First-principles data

r2SCAN meta-GGA predicts that La migration in bulk Rh (remark: this method missed its lab check) has an Em of the substitutional La–Rh vacancy pair of 2.06 eV.